DFT results

When Al₃ZnCo₄ [Im3̄m] is calculated with r2SCAN, the density ρ is 7.03 g/cm3, the energy above the convex hull of competing phases is 50 meV atom⁻¹, the E_coh per atom is 4.26 eV atom⁻¹ and the density of states at the Fermi level is 0.25 per eV per atom.

When a (116)-oriented InSc₂Ba₃LiAs₂O₅ surface [I4̄m2] is calculated with r2SCAN, the E_surf is 1.02 J m⁻².

We ran r2SCAN on Ti₇B₁₀C₂ [Immm] and found that its heat of formation is -0.98 eV atom⁻¹.

We ran r2SCAN on ScCr2Zn [C2] and found that its density ρ is 5.16 g/cm3, its energy above the convex hull of competing phases is 240 meV atom⁻¹, its E_coh per atom is 3.08 eV atom⁻¹ and its density of states at the Fermi level is 0.39 per eV per atom.

When Nb₃S₄ [R3̄] is calculated with r2SCAN+rVV10, the heat of formation is -1.07 eV atom⁻¹.

We ran r2SCAN+rVV10 on a (011̄2)-oriented Fe₈NbZr₂Sc surface [R3m] and found that its E_surf is 2.67 J m⁻².

When Be₇B₂C₃ [P6₃mc] is calculated with r2SCANh, the calculated E_g is 1.33 eV.

We ran r2SCAN+rVV10 on a (100)-oriented nickel ditelluride surface [Pnnm] (no spin) and found that its E_surf is 0.31 J m⁻².